Simulation summary

Calculations on Ti3Fe2Ga (P4/mmm) with r2SCAN yield a volume of 14.2 Å³ per atom. Calculations on La4Zn3Sb8 (I-42m) with r2SCAN+rVV10 yield an electrons per atom (filled shells, La 5d) of 2.2, a band centre from the Fermi level (filled shells, La 5d) of -3.14 eV, an electrons per atom (filled shells, La 4f) of 0.2, a band centre from the Fermi level (filled shells, La 4f) of -1.87 eV, an electrons per atom (filled shells, Zn 3d) of 10 and a band centre from the Fermi level (filled shells, Zn 3d) of -8.27 eV.